Simulation summary

compound, space group, method, result
Rb2MgPa2Te6, C2/m, r²SCAN+rVV10, me*[010] 2.9 m_e; electron effective mass along a 2.9 m_e; effective electron mass along c* 33 m_e
RbLiPdF6, P312, r²SCAN + spin-orbit coupling, SOC-induced valence-band spin splitting 49 meV; conduction-band spin splitting 6 meV